{"formula": "Sr2Pt4AgAs3", "sg": "#115", "xc": "r2SCAN", "N(EF) including spin-orbit coupling [per eV per atom]": 0.41}
{"formula": "TlNiPtO4", "sg": "#74", "xc": "r2SCAN+U", "N(EF) including spin-orbit coupling [per eV per atom]": 0.23}
{"formula": "HfPd6In5", "sg": "#65", "xc": "r2SCAN", "N(EF) including spin-orbit coupling [per eV per atom]": 0.32}
{"formula": "PtCd2Ga", "sg": "#194", "xc": "r2SCAN", "N(EF) including spin-orbit coupling [per eV per atom]": 0.19}